PBEsol ΔSCF on HSE06 geometries predicts that a Hf atom (bonded to 6 O at 2.02 to 2.24 Å; 2.1 Å from the defect's centre; 4.0 Å into the monoclinic HfO2 from the interface) at an O vacancy (charge -1; spin moment 1 μB; 2.5 Å into the monoclinic HfO2 from the interface) in a stack of m-HfO2(001) on a-SiO2 (remark: atoms' shifts narrowly missed their lab check; one small model of the interface; includes a move of the unpaired electrons, which photoemission may not show; the frozen core made Hf's shifts 21% too large in test molecules) has a final-state (screening) part of the Hf 4f shift (relative to the mean line inside the monoclinic HfO2 without the defect) of -0.61 eV.